DFT results

Task: estimate the PBE result for a trigonal Sn2CuPt(11-20) slab (space group P-3m1, no. 164) (d_slab = 4.1 Å).
Answer: WF 4.12 eV

Task: estimate the r²SCAN+rVV10 result for a neutral O-site vacancy (VO) (next to 1 Hf and 1 Zr) in tetragonal ZrHf3O8 (space group P-42m, no. 111) (cell size N_atoms = 48).
Answer: theoretical max. energy gap near EF 2.804 eV and theoretical E_gap (HOMO-LUMO) 1.546 eV

Q: What does PBEsol give for monoclinic GaScAlYN4 (space group Cm, no. 8)?
A: The volumetric mass density is 5.228 g/cm^3, the lattice parameter b is 3.171 Å, the cell length c is 5.444 Å, the lattice parameter β (conventional cell) is 102.3 degrees, the average bond length from Y to its 6 closest atoms is 2.341 Å and the average bond length from Al to its 6 closest atoms is 2.147 Å.

Task: estimate the PBE result for an orthorhombic Pt2Mo(001) slab (space group Immm, no. 71) (d_slab = 16.7 Å).
Answer: avg. NN distance rNN 2.728 Å, slab thickness between the outermost nuclei 15.14 Å and shortest interatomic contact 2.701 Å

Q: What does r²SCAN+D3(BJ) give for N substituting for O (site 2 of 4) in CdSn5O6 (space group Pmm2) (8.33% N)?
A: The cell parameter a is 3.686 Å, the lattice parameter b is 11.71 Å, the cell length c is 4.759 Å, the mean dopant-site bond length (CN = 4) is 2.151 Å and the volumetric strain based on volume per atom is 1.241 %.

Q: What does PW91 give for a (0001)-oriented slab of vanadium disilicide (VSi2) (≈8-Å-thick layer)?
A: The theoretical electronic band gap is 0.00 eV.

Task: estimate the PBEsol result for a two-dimensional structure of gallium(II) selenide (GaSe).
Answer: conduction band minimum below the vacuum level 3.63 eV

Q: What does MACE-MPA-0 (machine-learned potential) give for a neutral Se interstitial (Se_i) in orthorhombic titanium(II) selenide (TiSe) (space group Pnma, no. 62) (32-site supercell, μ_Ti at the Ti-rich limit)?
A: The defect formation energy is 5.37 eV.